Simulation summary

crystal	space group	system	method	remark	result
glassy Ga₂O₃	-	O atom (bonded to 4 Ga at 1.86 to 2.08 Å), quenched sample no. 4, free of defects	LAK on r2SCAN geometries	such values missed their lab check; a learned potential made the glass	C_Q(¹⁷O) 4.21 MHz
clean W(110) surface	-	reaction Ta(NtBu)(NMe2)3 → Ta(NtBu)(NMe2)2* + NMe2* (Ta(NtBu)(NMe2)3 = (tert-butylimido)tris(dimethylamido)tantalum) at a full inhibitor layer of aniline (bound by aniline → C6H6N* + ½ H2; 2.0 per nm²), less one molecule per cell,, 1.48 nm² surface unit cell, gas-phase pressure of 10 Pa	transition-state theory on optB88-vdW//r2SCAN+rVV10	not checked against measurements; an unconfirmed saddle; the product can fall back, so it assumes a further step that takes 1 s; with estimated vibrations	log₁₀ of the net reaction rate per surface site (s⁻¹) at 150 °C, side reactions ignored -1.2; log₁₀ of the net reaction rate per surface site (s⁻¹) at 250 °C, side reactions ignored -0.8; log₁₀ of the net reaction rate per surface site (s⁻¹) at 350 °C, side reactions ignored -2.6
fluorinated (101̄0)-oriented wurtzite ZnO, fluorine areal density 11.9×10¹⁴ cm⁻²	-	reaction Zn* + 2 F* + N2H4(g) → Zn vacancy + ZnF2(N2H4)(g) at a top Zn atom (originally bonded to 4 F and 1 O), simulation cell with a 1.34 nm² cross-section parallel to the surface	ωB97M-V//r2SCAN+rVV10	not checked against measurements; the surface is metastable, as it has a lower form	ΔE_rxn per atom removed (overall reaction) 1.64 eV
AlH2 adsorbed on Al-terminated γ-TiAl(110)	-	-	rev-vdW-DF2	some starts fell apart, so it may be short-lived	total net Bader charge summed over the adsorbate atoms -0.67 e; adsorption-induced work function change at a coverage of one adsorbate per 1.37 nm² 0.19 eV; wavenumber of the stiffest harmonic adsorbate mode 1820 cm⁻¹
Sc-doped m-Hf₀.₅Zr₀.₅O₂ (P21/c), 12.5 cat% Sc, with 3.12% compensating O vacancies	-	zero pressure, one Hf₁₄Zr₁₄Sc₄O₆₂ SQS	r2SCAN+rVV10	-	ECN of Sc 6.2; mean Sc bond length 2.122 Å; ECN of Hf 6.5; mean Hf bond length 2.118 Å; ECN of Zr 6.6; mean Zr bond length 2.135 Å
Y,Ce-codoped polar orthorhombic (Pca2_1) Hf₀.₅Zr₀.₅O₂ with Y on 12.5% and Ce on 6.25% of the cation sites and compensating vacancies on 3.12% of the O sites	-	zero stress, one Hf₁₃Zr₁₃Y₄Ce₂O₆₂ SQS supercell, coherent switching, oxygen moving across the cation planes, Pbcm pathway	DFT-r2SCAN	not checked against measurements; the polar phase is strongly distorted; a more distorted form of the stress-free polar phase is lower	polarization reversal barrier 142.6 meV per formula unit; reaction energy of polarization switching, E_final − E_initial, without dopant rearrangement 48.4 meV per formula unit; Ps = ΔP/2 along the c axis 75.1 μC cm⁻²
non-crystalline InGaZnO₄ carrying 6.9 OH per nm² of surface	-	C atom (bonded to 2 O, and to O of the surface) of intact adsorbed CO2, θ = 0.86 nm⁻²	r2SCAN ΔSCF on r2SCAN+rVV10 geometries	not checked against measurements; one small patch, and a learned potential made the glass; the surface is metastable, as it has a lower form; at best metastable, as a reacted form is lower; a bond of the surface opens	C 1s CLS relative to C coordinated to 2 O in an isolated CO₂ molecule -3.40 eV; initial-state part of BE(C 1s) − BE(1s of C bonded to 2 O in CO₂ gas) -0.78 eV; screening term in ΔEB(C 1s) relative to C bound to 2 O in CO₂(g) -2.62 eV
(2×1)-reconstructed Ge(100) surface with each dimer capped by one OH and one H and all OH on the same side of the row	-	loss peak (mostly the O-H stretch of OH bonded to Ge) in the infrared difference spectrum (after less before, reacting groups only, field normal to the surface, 20 cm-1 line width) of the step O-H* + Hf(NMe2)4 → O-Hf(NMe2)3* + HNMe2, cell covering 1.3 square nanometres	r2SCAN+rVV10	not checked against measurements; this method's intensities are noisy on Si and Ge, and weak ones by twofold or more; the product may have lower forms	lost infrared intensity, normalised to one cell and quoted for a single line of matching height 40 km/mol
gas-phase reaction CH3NHCH2CH2N(CH3)CH3 → CH3N(CH2)CH3 + CH3NHCH2	-	-	CCSD(T)//PBE0-D3(BJ)	not checked against measurements	reaction enthalpy ΔrH at T = 298 K 303.6 kJ/mol
gaseous HfBr(NMe2)3	-	name: bromotris(dimethylamido)hafnium	PBE0-D3(BJ)//ωB97X-D3(BJ)	not checked against measurements; the ion is at best metastable; a dipole-bound anion wouldn't show in this basis	adiabatic electron affinity -0.32 eV
MeSH adsorbed on amorphous SiO2 with 4.1 Si-CH3 per nm²	-	coverage 0.69 per nm², intact	r2SCAN+rVV10	one small patch, and a learned potential made the glass	deformation energy of the substrate 0.03 eV; adsorbate preparation energy 0.00 eV; interaction energy (E_int) of the distorted fragments, adsorbate and surface -0.49 eV; ΔEc,nl on adsorption (nonlocal dispersion term) -0.31 eV; ΔE_ZPE on adsorption 0.05 eV; maximum adsorbate vibrational wavenumber (harmonic approximation) 3158 cm⁻¹
the aqueous equilibrium [WO(OH)2(H2O)3]²⁺ ⇌ [WO2(OH)(H2O)3]⁺ + H⁺	-	-	ωB97M-V/SMD//B3LYP-D4 with 12 explicit outer waters	this method missed its lab check; the method's mean absolute error on like measurements is 1.6 log units	acid ionization constant (pK_a) at 25 °C -6.0; standard-state reaction Gibbs free energy (25 °C) -34.3 kJ/mol
substitutional N on the O site in amorphous In-Ga-O (In:Ga = 1:2)	-	where the host O had bonds of 1.83 Å to Ga and 2.06 and 2.15 Å to In, Fermi level at the bottom of the conduction band, with respect to 1/2 N₂ and 1/2 O₂	DFT-r2SCAN	a learned potential made the glass; not checked against measurements, and a related check on crystals missed; one site in one model	defect formation energy E^f[X^q] for q = +1 4.68 eV; defect formation energy E^f[X^q] for q = -1 3.23 eV
amorphous In-Ga-Zn oxide (In:Ga:Zn = 1:3:6)	-	O atom (bonded to 1 In, 1 Ga and 1 Zn; 3.44 Å from the defect) at an O vacancy holding one H (charge -1; as H on metal; the missing O was bonded to 1 In, 1 Ga and 1 Zn; nearest metals Ga at 2.1 Å, Zn at 2.3 Å, Zn at 3.1 Å, In at 3.4 Å and Zn at 3.5 Å)	DFT-r2SCAN	such values missed their lab check; a learned potential made the glass; it may ionize in a larger cell; metals trap two of the electrons, and in HSE06 such forms are almost never as stable as charge +1	C_Q(¹⁷O) 5.34 MHz; EFG tensor asymmetry 0.40
HfN (hafnium(III) nitride)	Fm3̄m	vacancies created by randomly removing N atoms, concentration 24% on the nitrogen sublattice, 12.0 per 100 sites overall	DFT-PBEsol	-	atomic RMSD from ideal lattice sites 0.04 Å; largest principal strain against the perfect crystal at equal volume (in any cell, uncertain by up to 2 points) 0.2 %
aqueous-phase Si–H scission by HF₂⁻ in the SiH(SiH₃)₂-H cluster model of Si	-	4 added explicit waters, c(etchant) = 1 mol/L, along the associative path	PBE0-D3(BJ)/SMD//B3LYP-D4	this method missed its lab check	relative Gibbs energy of the pre-reactive complex (25 °C, separated reactants as zero) 30.5 kJ/mol; Gibbs energy of activation Δ‡G for TS1 measured from the isolated reactants (formation of the Si-F bond, 25 °C) 73.3 kJ/mol; ΔG(INT) vs. separated reactants (adduct, 25 °C) 67.5 kJ/mol; ΔG_TS2 (Si-H breaking + H transfer, T = 25 °C, relative to the free reactants) 77.5 kJ/mol; Gibbs free energy of the product complex relative to the separated reactants at 25 °C -18.9 kJ/mol
an adlayer of CHC on Al-terminated Al3Ta(110)	-	1.4 nm² cell	r2SCAN+rVV10//rev-vdW-DF2	not checked against measurements; the surface itself rearranges; lies above a mixture of thinner and denser layers in rev-vdW-DF2	average formation energy per adsorbate at a coverage of 5.7 nm⁻², relative to gas-phase CH₄ and H₂ 3.54 eV
C_O in the Ru(0001)/a-SiO₂/Ru(0001) stack with 1.1 excess O per nm²	-	N = 10.5×10¹³ cm⁻², 1.1 Å from the electrode's outermost plane at interface 1, site with 1 Ru and 1 Si bonds	DFT-PBEsol	one site in one model; the defect moves or rebonds away from this site; only its sign was checked against measurements	shift of the metal/oxide barrier for electrons (positive toward higher effective work function) -0.10 eV
the gas-phase dissociation Se(OMe)⁻ → Se + OCH3⁻	-	-	ωB97M-V//ωB97X-D3(BJ)	not checked against measurements	ΔE_diss(0 K) 2.68 eV
Be-doped GaN in the planar-constrained layered hexagonal phase (6.25% cation substitution, compensating vacancies at 2.08% of N sites)	-	zero pressure, one Ga₄₅Be₃N₄₇ SQS	DFT-r2SCAN	not checked against measurements	energy referenced to the wurtzite polymorph 452.2 meV per formula unit
bare AlN(10-10)	-	ordered monolayer of the thiol C8H18S (R-SH → RS* + H*, R = octyl, H* on a surface anion), 2.59 molecules per nm², 2 per cell	optB88-vdW on rev-vdW-DF2 geometries	not checked against measurements	reaction energy per molecule relative to the uncoated surface and gas-phase molecules (negative = favorable) -3.87 eV
CoAl (cobalt monoaluminide)	Pm3̄m	freestanding 3.02 nm (111) film, 37 atomic layers, Al-terminated on both sides, T = 300 K, transport along [12̄1]	r2SCAN on rescaled PBEsol geometries	not checked against measurements	Sharvin conductance per width GSh/W at a Fermi-level offset of -0.2 eV 15.4 G₀/nm; Sharvin conductance per width GSh/W at a Fermi-level offset of -0.1 eV 15.9 G₀/nm; Sharvin conductance per width GSh/W at a Fermi-level offset of +0.1 eV 15.4 G₀/nm; Sharvin conductance per width GSh/W at a Fermi-level offset of +0.2 eV 17.0 G₀/nm
CoSi₂ (cobalt disilicide)	Fm3̄m	freestanding 1.12 nm (111) film, 11-atomic-layer slab with two Si-terminated surfaces, each cleaved 1.53 Å above the underlying Si layer	RPBE on rescaled r2SCAN geometries	-	density of states at the Fermi level 0.449 states/(eV atom)
oxygen vacancy (V_O) close to the interface between amorphous HfO₂ and amorphous In₂O₃	-	interface 2, depth 5.5 Å into a-HfO₂, first shell of 4 Hf, Fermi energy at the a-In₂O₃ VBM, molecular O₂ as reference	DFT-r2SCAN	one site in one model; a lower structure may be missing; not checked against measurements	E^f (q = +2) -0.37 eV
wet-etch step in which H₃PO₄ in water breaks the In-As bond of the InAs cluster model InCl₂(H₂O)-AsH₂	-	pathway with the entering group first bound to the metal, at 1 M etchant with 3 more explicit waters	ωB97M-V/SMD//B3LYP-D4	this method missed its lab check; includes the metal's uptake of water; the metal may hold too few waters	electronic energy ΔE of the product complex referenced to the free reactants -44.1 kJ/mol
clean Mo(110) surface	-	inhibitor layer of methoxytrimethylsilane (bound by SiMe3(OMe) → SiC4H11O* + ½ H2), cell footprint 1.54 nm²	RPBE//r2SCAN+rVV10	r2SCAN+rVV10 missed its lab check on layers' densities and losses	differential reaction energy per molecule between coverages of 0 and 0.7 nm⁻² 0.14 eV; differential reaction energy per molecule between coverages of 0.7 and 1.3 nm⁻² 0.54 eV; differential reaction energy per molecule between coverages of 1.3 and 2 nm⁻² 0.23 eV; differential reaction energy per molecule between coverages of 2 and 2.6 nm⁻² 0.74 eV
Si₂₂C₂₂O₃₃H₆₆ supercell representing low-k OSG (SiCOH) with one terminal methyl per Si	-	reaction Si-O + NH3 → Si-NH2 + H-O of one molecule with one Si-O bond, local geometry of one site picked for low-energy transition and final states: 1.65 Å bond from the attacked Si (3 O and 1 C ligands) to the leaving O (bound to 2 Si, 128° apart)	PBE0-D3(BJ) on r2SCAN+rVV10 geometries	the same calculation in r2SCAN+rVV10 missed its lab check on reaction energies; the glass is a bond-switching model	net reaction energy E_rxn (reference: molecule in vacuum and empty glass matrix, negative values favorable) -0.13 eV
Cu2O(100) with 5.6 bridging OH per nm² (a model of copper's native oxide)	-	tricarbonyl(trimethylenemethane)ruthenium adsorbed on a full inhibitor layer of acetic acid (bound by AcOH + OH* → C2H3O2* + H2O; 5.6 per nm²), less one molecule per cell,, 1.43 nm² cell, gas at 10 Pa	transition-state theory on HSE06-D3(BJ)//r2SCAN+rVV10	not checked against measurements; with estimated vibrations	log10(θ) at adsorption-desorption equilibrium for the intact molecule, 250 °C, reactions ignored -7.6
(001) facet of monoclinic HfO₂ hydroxylated to 7.6 bridging OH sites per nm²	-	band of the bend of OH bonded to two Hf (the highest in wavenumber of 5 such; one mode per cell) at the reacting site after the step O-H* + HfCl4 → O-HfCl3* + HCl, cell covering 1.1 square nanometres	r2SCAN+rVV10	such values missed their lab check in r2SCAN+rVV10; the product may have lower forms	harmonic vibrational frequency 1215 cm⁻¹; harmonic freq. (deuterated, H → D) 877 cm⁻¹
PtPb	P6₃/mmc	after r2SCAN structural relaxation	DFT-HSE06	-	ρ₀λ product along a (constant mean free path approximation) 8.58 ×10⁻¹⁶ Ω m²; (ρ₀λ)_c, constant mean free path 18.7 ×10⁻¹⁶ Ω m²; resistivity-mean free path product ρλ in the constant-λ approximation (from the orientationally averaged conductivity) 10.5 ×10⁻¹⁶ Ω m²
the aqueous equilibrium [Pt(H2O)4]²⁺ + CH2N5⁻ ⇌ [Pt(CH3N5)(OH)(H2O)2]⁺ + H2O	-	ligand, in any protonation state: 5-aminotetrazolate	ωB97M-V/C-PCM//B3LYP-D4 with no outer waters	the same calculation in ωB97M-V/SMD missed its lab check	lg K for complex formation at 25 °C 29.2
Si(110) surface with all other surface sites capped by H	-	reaction SiH2Cl2(g) → SiH2Cl* + Cl* (dissociative adsorption) at two bonded surface atoms (bare Ge and bare Ge), cell cross-section 1.25 nm² parallel to the surface	HSE06-D3(BJ)//r2SCAN+rVV10	not checked against measurements	reactant adsorption energy (negative if bound) -0.50 eV; energy of reaction, from isolated reactants to product -1.83 eV